Calculations on cubic FeGeLiTa (F-43m) with r²SCAN shifted to the HSE06 gap yield a zero-frequency electronic refractive index of 4.43, an electronic contribution to the dielectric constant of 19.6, a refractive index at 589 nm of 5.86, a photon energy hν at the 1 per micron onset of direct absorption of 2.28 eV, a computed onset–gap separation (E_onset − E_gap) of 0.69 eV and a photon energy hν at the 10 per micron onset of direct absorption of 2.34 eV.
With r²SCAN shifted to the HSE06 gap+SOC, we obtain for monoclinic BiF3N (C2/c) a zero-frequency electronic refractive index of 1.66, an electronic contribution to the dielectric constant of 2.75, a refractive index at 589 nm of 1.68, a long-wavelength birefringence of 0.103, an optical birefringence at 589 nm of 0.109 and an Abbe number of 37.